- monoclinic S2Zr in P21/c: PET-MAD-S 1.6 (machine-learned potential) energy relative to the P42/nmc phase -177.1 meV atom⁻¹